## aluminum (100) (clean starting surface, added fluorine coverage 18.9 nm⁻²), recoil ejection of F from the surface, one trajectory with 9.075 eV imparted along the outward normal to F lying 0.01 Å below the uppermost atom and held to the surface by 1 F-Al bond, 1.27 nm² surface cell at 0 K
r2SCAN molecular dynamics results
force pulling the F back (at 5.75 fs): 3.83 eV/Å
force pulling the F back (at 12.21 fs): 3.75 eV/Å
force pulling the F back (at 18.4 fs): 3.17 eV/Å
force pulling the F back (at 27.13 fs): 2.11 eV/Å
force pulling the F back (at 37.36 fs): 1.18 eV/Å
force pulling the F back (at 50.8 fs): 0.47 eV/Å

## initially bare cubic TaN(100), then modified (added F: 10.4 per nm²), recoil ejection of F from the surface, kick along the outward normal to the F atom, which has 1 F-Ta bond to the surface and is outermost, 0.77 nm² cell at 0 K, one trajectory after a recoil of 6.123 eV
r2SCAN molecular dynamics results
force pulling the F back (at 7.21 fs): 4.34 eV/Å
force pulling the F back (at 16.39 fs): 3.04 eV/Å
force pulling the F back (at 28.96 fs): 1.26 eV/Å
force pulling the F back (at 42.3 fs): 0.56 eV/Å
force pulling the F back (at 59.14 fs): 0.27 eV/Å